When AlCl3 adsorbed on the bare (110) facet of Mo (molecularly adsorbed at 0.89 per nm²) is calculated with r2SCAN+rVV10 (remark: at best metastable, as a reacted form is lower in r2SCAN+rVV10), the shortest Al-Mo bond length between adsorbate and surface is 2.60 Å, the shortest Cl-Mo bond length between adsorbate and surface is 2.56 Å and the largest Δd(Al-Cl) on adsorption is 0.344 Å.